DFT results

[DFT-PBEsol] Sn₂Zn₂Ni₃(001) slab (space group C2/m), 14.1 Å thick layer: surface energy σ = 1.31 J/m²